{"compound": "S₂W", "space_group": "P6₃/mmc", "system": "+1.2% (0001) biaxial strain", "method": "r2SCAN+D3(BJ)-ATM", "calculated E_gap [eV]": 1.01, "experiment": "unstrained S2W (P63/mmc): band gap = 1.35 eV (indirect, bulk)"}
{"compound": "NbRe₃", "space_group": "Cmmm", "method": "SevenNet-l3i5 (machine-learned potential)", "average volume per atom [Å³ per atom]": 15.7}